Simulation summary

- ordered Mg0.5Zn0.5O [Pmc21, #26], Sc substituting for Zn, chemically ordered alloy: HSE06 hybrid DFT shortest Sc–O bond length, q = +1 1.97 Å, distance of the Sc atom from the lattice site, charge +1 0.06 Å